First-principles data

compound & space group & system & method & local magnetic moment on Fe [μB] & Ω$_{rel}$ [Å³] & d$_{min}$(Fe-V) [Å] & d$_{min}$(Fe-Al) [Å] \\
\hline
V$_{2}$AlC & P6$_{3}$/mmc & iron-on-aluminum substitution (Fe$_{Al}$) & DFT (r2SCAN) & 2.85 & -1.0 & 2.72 & 2.82 \\